Simulation summary

Formula; Case; Theory; Remark; Adsorption energy (negative if bound) [eV]; Change in adsorption energy from the clean surface (positive if weaker) [eV]
Ir(acac)(CO)2 adsorbed on Ir(111) precovered with 5.0 C2H5 per nm²; 1.61 nm² cell, acac: acetylacetonate; rev-vdW-DF2; this method missed its lab check on clean surfaces; -1.41; 1.58